Computed values

At the r2SCAN level, orthorhombic TiV$_2$Mn (Immm) shows a lattice constant a of 2.942 Å, a lattice constant b of 4.164 Å and a lattice constant c of 8.608 Å.
At the PBEsol level, a neutral S-on-Ag antisite in AgFeS2 (I-42d) (40-atom cell) shows a net spin moment of the cell of 0.998 μB and a largest spin moment on one atom of 2.814 μB.
At the r2SCAN+D3(BJ)-ATM level, the (11$\bar{2}$0) hexagonal VMoN$_2$ surface (P$\bar{6}$m2) (4.2 Å thin film) shows a surface energy of 3.2 J/m2.
According to HSEsol, a neutral O vacancy (next to 6 Sc) in Sc3ZrO (Cm) (30-atom cell) has a density of states within about 0.4 eV of the Fermi level of 0.800 states/eV per atom.